{"compound": "PtTeSe/PtSSe bilayer", "method": "HSE06 with r2SCAN's spin-orbit shift", "theoretical bandgap of PtSSe [eV]": 2.11, "theoretical bandgap of PtTeSe [eV]": 1.13}
{"compound": "WSe2/HfS3 bilayer", "method": "HSE06 with r2SCAN's spin-orbit shift", "theoretical bandgap of HfS3 [eV]": 1.94, "theoretical bandgap of WSe2 [eV]": 1.72}
{"compound": "WTeSe/WSTe bilayer", "method": "HSE06 with r2SCAN's spin-orbit shift", "theoretical bandgap of WSTe [eV]": 1.65, "theoretical bandgap of WTeSe [eV]": 1.49}
{"compound": "SnS/MoSi2N4 bilayer", "method": "HSE06 with r2SCAN's spin-orbit shift", "theoretical bandgap of MoSi2N4 [eV]": 2.40, "theoretical bandgap of SnS [eV]": 2.13}